gas-phase reaction of Pt(CH3)2(CO)2 with SiH2Cl2 giving the oxidative-addition product PtH(SiHCl2)(CH3)2(CO)2 / ωB97M-V//ωB97X-D3(BJ) (remark: this method missed its lab check on transition metals' reaction enthalpies) / ΔH of reaction at 298 K: 5.2 kJ mol⁻¹ / Gibbs free energy of reaction at 100 °C and 1 bar: 72.0 kJ mol⁻¹ / Gibbs free energy of reaction at 200 °C and 1 bar: 90.3 kJ mol⁻¹ / Gibbs free energy of reaction at 300 °C and 1 bar: 108.5 kJ mol⁻¹ / Gibbs free energy of reaction at 400 °C and 1 bar: 126.5 kJ mol⁻¹
gas-phase insertion ScCp2Cl + SiCl2 → Sc(SiCl3)Cp2 / PW6B95-D3(BJ)//ωB97X-D3(BJ) (remark: the same calculation in ωB97M-V missed its lab check on transition metals' reaction enthalpies; the bond is only partly broken in the product) / ΔH of reaction at 298 K: -116.1 kJ mol⁻¹
the gas-phase ligand exchange Ti(N(CH3)2)4 + SiH(CH3)3 → TiH(N(CH3)2)3 + Si(CH3)3(N(CH3)2) / ωB97M-V//ωB97X-D3(BJ) (remark: not checked against measurements) / ΔH of reaction at 298 K: 32.6 kJ mol⁻¹ / Gibbs free energy of reaction at 100 °C and 1 bar: 29.7 kJ mol⁻¹ / Gibbs free energy of reaction at 200 °C and 1 bar: 28.2 kJ mol⁻¹ / Gibbs free energy of reaction at 300 °C and 1 bar: 26.6 kJ mol⁻¹ / Gibbs free energy of reaction at 400 °C and 1 bar: 24.8 kJ mol⁻¹
Ir(Me-amd)(CO) + CH3CH2I → Ir(Me-amd)(C2H5)I(CO) oxidative addition in the gas phase, Me-amd: N,N'-dimethylacetamidinate / PBE0-D3(BJ)//ωB97X-D3(BJ) (remark: the same calculation in ωB97M-V missed its lab check on transition metals' reaction enthalpies) / ΔH of reaction at 298 K: -246.9 kJ mol⁻¹
gas-phase abstraction Ti(CH3)2Cp2 + CH3 → Ti(CH2)(CH3)Cp2 + CH4 / PBE0-D3(BJ)//ωB97X-D3(BJ) (remark: the same calculation in ωB97M-V missed its lab check on transition metals' reaction enthalpies) / ΔH of reaction at 298 K: -36.2 kJ mol⁻¹
Mo(NH2)3Cl2 + NH3 → Mo(NH2)4Cl + HCl (gas-phase protonolysis) / CCSD(T)//ωB97X-D3(BJ) (remark: the same calculation in ωB97M-V missed its lab check on transition metals' reaction enthalpies) / ΔH of reaction at 298 K: 72.9 kJ mol⁻¹
the gas-phase ligand exchange Cu(P(CH3)3)(acac) + SiH3N(CH3)2 → Cu(N(CH3)2)(P(CH3)3) + SiH3OC(CH3)(CHC(CH3)(O)), acac: acetylacetonate / PW6B95-D3(BJ)//ωB97X-D3(BJ) (remark: not checked against measurements) / ΔH of reaction at 298 K: 118.2 kJ mol⁻¹
gas-phase reaction Ru(acac)2(CO) + SiH3NHSiH3 → RuH(N(SiH3)2)(acac)2(CO), second reactant: a molecular model of an imide bridge; surface modeled: silicon nitride; acac: acetylacetonate / ωB97M-V//ωB97X-D3(BJ) (remark: not checked against measurements; a species has a lower, rearranged form; the path may end in a higher isomer of the product) / ΔH of reaction at 298 K: 91.4 kJ mol⁻¹ / Gibbs free energy of reaction at 100 °C and 1 bar: 166.4 kJ mol⁻¹ / Gibbs free energy of reaction at 200 °C and 1 bar: 186.2 kJ mol⁻¹ / Gibbs free energy of reaction at 300 °C and 1 bar: 205.7 kJ mol⁻¹ / Gibbs free energy of reaction at 400 °C and 1 bar: 225.0 kJ mol⁻¹
gas-phase protolysis Pt(MeCp)(CH3)2(NH2) + NH3 → Pt(MeCp)(CH3)(NH2)2 + CH4 / ωB97M-V//ωB97X-D3(BJ) (remark: this method missed its lab check on transition metals' reaction enthalpies) / ΔH of reaction at 298 K: 31.0 kJ mol⁻¹ / Gibbs free energy of reaction at 100 °C and 1 bar: 35.6 kJ mol⁻¹ / Gibbs free energy of reaction at 200 °C and 1 bar: 36.7 kJ mol⁻¹ / Gibbs free energy of reaction at 300 °C and 1 bar: 37.7 kJ mol⁻¹ / Gibbs free energy of reaction at 400 °C and 1 bar: 38.7 kJ mol⁻¹
gas-phase ligand exchange SnCl2 + Al(N(CH3)2)3 → Sn(N(CH3)2)Cl + Al(N(CH3)2)2Cl / r2SCAN-D4//ωB97X-D3(BJ) (remark: not checked against measurements) / ΔH of reaction at 298 K: -13.6 kJ mol⁻¹
gas-phase reaction of RuCl2(CO)2 with HI giving the oxidative-addition product RuHCl2I(CO)2 / PBE0-D3(BJ)//ωB97X-D3(BJ) (remark: the same calculation in ωB97M-V missed its lab check on transition metals' reaction enthalpies) / ΔH of reaction at 298 K: 20.1 kJ mol⁻¹
gas-phase addition Mo((CH3)3CN)2Cl2 + HI → Mo((CH3)3CNH)((CH3)3CN)Cl2I / PW6B95-D3(BJ)//ωB97X-D3(BJ) (remark: not checked against measurements) / ΔH of reaction at 298 K: -83.8 kJ mol⁻¹
gas-phase abstraction TiCpCl3 + SiCl3 → TiCpCl2 + SiCl4 / PBE0-D3(BJ)//ωB97X-D3(BJ) (remark: the same calculation in ωB97M-V missed its lab check on transition metals' reaction enthalpies) / ΔH of reaction at 298 K: -104.6 kJ mol⁻¹
gas-phase oxidative addition Ru(CH3)Cp(CO) + H2O → RuH(CH3)Cp(OH)(CO) / PW6B95-D3(BJ)//ωB97X-D3(BJ) (remark: the same calculation in ωB97M-V missed its lab check on transition metals' reaction enthalpies; the path may end in a higher isomer of the product) / ΔH of reaction at 298 K: 18.4 kJ mol⁻¹
gas-phase addition Mo((CH3)3CN)2(N(CH3)2)2 + CH3OH -> Mo((CH3)3CNH)((CH3)3CN)(N(CH3)2)2(CH3O) / PW6B95-D3(BJ)//ωB97X-D3(BJ) (remark: not checked against measurements) / ΔH of reaction at 298 K: -26.9 kJ mol⁻¹
gas-phase ligand exchange between ReCl5 and BH3 to form ReHCl4 and BH2Cl / PBE0-D3(BJ)//ωB97X-D3(BJ) (remark: not checked against measurements; strong spin-orbit coupling is left out) / ΔH of reaction at 298 K: -39.8 kJ mol⁻¹
Rh(NH2)Cl2 + NH3 → Rh(NH2)2Cl + HCl (gas-phase protonolysis) / r2SCAN-D4//ωB97X-D3(BJ) (remark: the same calculation in ωB97M-V missed its lab check on transition metals' reaction enthalpies) / ΔH of reaction at 298 K: 28.6 kJ mol⁻¹
protolysis reaction GaF3(g) + (CH3)3CNH2(g) → Ga((CH3)3CNH)F2(g) + HF(g) / ωB97M-V//ωB97X-D3(BJ) / ΔH of reaction at 298 K: 18.2 kJ mol⁻¹ / Gibbs free energy of reaction at 100 °C and 1 bar: 22.7 kJ mol⁻¹ / Gibbs free energy of reaction at 200 °C and 1 bar: 24.4 kJ mol⁻¹ / Gibbs free energy of reaction at 300 °C and 1 bar: 26.2 kJ mol⁻¹ / Gibbs free energy of reaction at 400 °C and 1 bar: 27.8 kJ mol⁻¹
gas-phase ligand exchange between GeH2Cl2 and BH3 to form GeH3Cl and BH2Cl / PBE0-D3(BJ)//ωB97X-D3(BJ) (remark: not checked against measurements) / ΔH of reaction at 298 K: -32.4 kJ mol⁻¹
gas-phase abstraction from WBr5 by GeH3 to form WBr4 and GeH3Br / PW6B95-D3(BJ)//ωB97X-D3(BJ) (remark: the same calculation in ωB97M-V missed its lab check on transition metals' reaction enthalpies; strong spin-orbit coupling is left out) / ΔH of reaction at 298 K: -162.8 kJ mol⁻¹
the gas-phase ligand exchange RhF6 + SiH2I2 → RhF5I + SiH2FI / PW6B95-D3(BJ)//ωB97X-D3(BJ) (remark: not checked against measurements; spin-contaminated; a ground state's spin is unsure) / ΔH of reaction at 298 K: -220.5 kJ mol⁻¹
Nb(CH3)3Cl2 + HCOOH → Nb(HCOO)(CH3)3Cl + HCl (gas-phase protonolysis) / ωB97M-V//ωB97X-D3(BJ) (remark: this method missed its lab check on transition metals' reaction enthalpies) / ΔH of reaction at 298 K: 10.9 kJ mol⁻¹ / Gibbs free energy of reaction at 100 °C and 1 bar: 22.9 kJ mol⁻¹ / Gibbs free energy of reaction at 200 °C and 1 bar: 25.1 kJ mol⁻¹ / Gibbs free energy of reaction at 300 °C and 1 bar: 26.9 kJ mol⁻¹ / Gibbs free energy of reaction at 400 °C and 1 bar: 28.4 kJ mol⁻¹
gas-phase reaction Hf(N(CH3)2)3Cp + cyclo[NHSiH2NHSiH2] → Hf(NHSiH2NHSiH2N(CH3)2)(N(CH3)2)2Cp, second reactant: a molecular model of a silazane ring of two Si; surface modeled: silicon nitride / ωB97M-V//ωB97X-D3(BJ) (remark: not checked against measurements; a structure keeps a stray imaginary mode) / ΔH of reaction at 298 K: -128.9 kJ mol⁻¹ / Gibbs free energy of reaction at 100 °C and 1 bar: -57.9 kJ mol⁻¹ / Gibbs free energy of reaction at 200 °C and 1 bar: -38.3 kJ mol⁻¹ / Gibbs free energy of reaction at 300 °C and 1 bar: -18.8 kJ mol⁻¹ / Gibbs free energy of reaction at 400 °C and 1 bar: 0.6 kJ mol⁻¹
gas-phase reaction of Mo(CO)5 with H2S giving the oxidative-addition product MoH(SH)(CO)5 / ωB97M-V//ωB97X-D3(BJ) (remark: this method missed its lab check on transition metals' reaction enthalpies; the path may end in a higher isomer of the product) / ΔH of reaction at 298 K: -51.1 kJ mol⁻¹ / Gibbs free energy of reaction at 100 °C and 1 bar: 0.1 kJ mol⁻¹ / Gibbs free energy of reaction at 200 °C and 1 bar: 13.8 kJ mol⁻¹ / Gibbs free energy of reaction at 300 °C and 1 bar: 27.3 kJ mol⁻¹ / Gibbs free energy of reaction at 400 °C and 1 bar: 40.6 kJ mol⁻¹